According to r2SCAN+rVV10, one Ar atom in hydrogen-containing amorphous carbon (36 at.% H, cell formula C96H54) (most stable site in a single supercell, center 2.64 Å from the nearest unperturbed host atom, shortest guest–host distance d(Ar–H) = 2.68 Å, static) (remark: the glass is a bond-switching model) has a q_Bader(Ar) of -0.02 e, a max. glass-atom displacement of 0.04 Å and a glass strain energy of 0.00 eV.
At the r2SCAN+rVV10 level, one Ar atom in glassy HfSiO4 (most stable site in a single supercell, center 2.63 Å from the nearest unperturbed host atom, shortest guest–host distance d(Ar–O) = 2.77 Å, static) (remark: a learned potential made the glass) shows a q_Bader(Ar) of 0.00 e, a max. glass-atom displacement of 0.16 Å and a glass strain energy of 0.06 eV.
At the r2SCAN+rVV10 level, one Ar atom in glassy Si3N4 (most stable site in a single supercell, center 2.36 Å from the nearest unperturbed host atom, shortest guest–host distance d(Ar–N) = 2.57 Å, static) (remark: a learned potential made the glass) shows a q_Bader(Ar) of -0.04 e, a max. glass-atom displacement of 0.21 Å and a glass strain energy of 0.30 eV.
According to r2SCAN+rVV10, one Ar atom in p-OSG (SiCOH) with 2 CH3 per 3 Si (cell composition Si27C18O45H54) (at the saddle point of the hop through one cell's limiting aperture, centered 2.87 Å from the closest atom of the undeformed glass, nearest contact Ar–H 2.98 Å) (remark: the glass is a bond-switching model; the top is approximate, as no saddle converged) has a q_Bader(Ar) of 0.00 e, a max. glass-atom displacement of 0.15 Å and a glass strain energy of 0.00 eV.
At the r2SCAN+rVV10 level, one Ar atom in amorphous Ta2O5 (at one cell's lowest site, centred 2.82 Å from the nearest atom of the undisturbed glass, closest contact Ar to O 2.92 Å, at rest) (remark: a learned potential made the glass) shows a q_Bader(Ar) of 0.00 e, a max. glass-atom displacement of 0.20 Å and a glass strain energy of 0.07 eV.
According to r2SCAN+rVV10, one Ar atom in glassy Si2N2O (at one cell's bottleneck, in a ring of 6 Si, 2 N and 4 O atoms, centred 1.97 Å from the nearest atom of the undisturbed glass, closest contact Ar to N 2.38 Å, at the transition state) (remark: a learned potential made the glass) has a q_Bader(Ar) of -0.03 e, a max. glass-atom displacement of 0.46 Å and a glass strain energy of 1.33 eV.
According to r2SCAN, the argon interstitial in cubic RuAl intermetallic [Pm-3m] (energetically preferred site, Ar with 4 Al and 4 Ru neighbors) has an Ar Bader charge of -0.50 e and an argon atomic volume V from Bader partitioning of 13.5 Å³.
According to r2SCAN+rVV10, one Ar atom in amorphous SiCN:H with a hydrogen content of 21 at.% (simulation cell Si46N32C26H28) (saddle point at one cell's bottleneck, ring of 8 Si + 4 C + 4 N, center 1.57 Å from the closest atom of the pristine glass, closest contact d(Ar–H) = 2.12 Å) (remark: the glass is a bond-switching model) has a q_Bader(Ar) of -0.04 e, a max. glass-atom displacement of 0.56 Å and a glass strain energy of 0.81 eV.
At the r2SCAN+rVV10 level, one Ar atom in low-density non-crystalline SiO2 (most stable site in a single supercell, center 3.45 Å from the nearest unperturbed host atom, shortest guest–host distance d(Ar–O) = 3.46 Å, static) (remark: the glass is a bond-switching model) shows a q_Bader(Ar) of 0.00 e, a max. glass-atom displacement of 0.03 Å and a glass strain energy of 0.00 eV.